The (010) surface of MgCd2ZnS4 in Cm (8.0 Å film) was studied in GGA-PBEsol, where its IP equals 6.28 eV.

Within BLYP+D3(BJ), In₃SbAs₂ in Cmc2₁ is found to have a calculated electronic band gap of 0.00 eV.

A two-dimensional (2D) nanosheet of litharge (PbO) (number of layers: 3) was studied in LDA, where its CBM depth below vacuum equals 2.83 eV.

A neutral vacancy on the Al sublattice (V_Al) (next to 3 As and 1 Sb) in In₃Al₂As₃Sb₂ in Cm (cell size N_atoms = 30) was studied in GGA-PBE (remark: doubtful: the moment doesn't fit the electron count, so bands are partly filled on this k-mesh), where its M_tot per cell equals 1.26 μB and its maximum site-projected spin moment equals 0.157 μB.